Calculated properties

TiGeO4 in Cmmm
functional: r2SCAN, harmonic
lowest Γ-point optical phonon frequency (r2SCAN, negative if imaginary): 117 cm-1
highest zone-centre mode frequency from r²SCAN, neglecting LO–TO splitting: 826 cm-1
ω_min at cell-doubling q-points (r2SCAN, negative if imaginary): 100 cm-1
largest imaginary phonon frequency (r2SCAN, given as negative, 0 if none): 0 cm-1
maximum phonon frequency (r2SCAN): 844 cm-1
average phonon frequency ⟨ω⟩ calculated with r2SCAN: 417 cm-1

La3BiO6 in R-3
functional: HSE06
calculated bandgap energy: 3.9 eV

SnMnZnO4 in P4_122
functional: r2SCAN, Reuss's bound at 300 K
bulk modulus in the Reuss approximation at T = 300 K from the r2SCAN meta-GGA: 148.8 GPa

SnMgP2 in I-42d
functional: DD-RSH-CAM with spin-orbit coupling
calculated excess of the smallest direct bandgap over the fundamental bandgap at the DD-RSH-CAM level: 0.00 eV

ordered Cd0.75Zn0.25S in P-43m
functional: r2SCAN
κ_L along the highest-κ direction at 300 K (r2SCAN, BTE): 10.59 W/mK

GaGeO3 in P-31m
functional: r2SCAN
κ_L along the highest-κ direction at 300 K (r2SCAN, BTE): 43.47 W/mK

InCdCe in P-3m1
functional: r2SCAN
crystallographic density D_x: 7.38 g/cm³
decomposition energy (negative if stable): -11 meV per atom
cohesive energy per atom: 2.99 eV atom⁻¹
Fermi-level density of states: 0.11 per eV per atom

GaMg2AgS4 in I-42m
functional: r2SCAN+rVV10
ΔH_f: -1.1 eV atom⁻¹

testibiopalladite (PdSbTe)
functional: r2SCAN+rVV10
calculated bandgap energy: 0.0 eV
expt.: PdSbTe (cobaltite type): band gap 0 eV (a metal, no gap)

Cs2SiS3 in C2/m
functional: r2SCAN
bulk modulus B_0: 16 GPa

Hf2CuGe4 in Cmcm, (151) surface
functional: r2SCAN+rVV10
γ_surf: 1.7 J/m2

ZnBa3O4 in R-3c
functional: full matrix elements in PBEsol, on HSE06's bands
electron mobility calculated with full electron–phonon matrix elements: 12 cm² V⁻¹ s⁻¹

Sn3Cd6Ba2 in P-62m
functional: r2SCAN
volume: 29 Å^3/atom

Cu2ZnSiSe4 in Pmn21
functional: an optimally tuned hybrid (PBE-based)
tuned short-range Hartree–Fock exchange fraction: 26.2 %
position variance ⟨r²⟩ − ⟨r⟩² of the tuning Wannier function: 4.00 Å²

Li2SrAl2Ge2 in R-3m
functional: r2SCAN
modulus of elasticity in shear: 40 GPa
Young's modulus: 96 GPa

zinc-blende aluminum phosphide in F-43m
functional: r2SCAN+rVV10
modulus of elasticity in shear: 51 GPa
Young's modulus: 129 GPa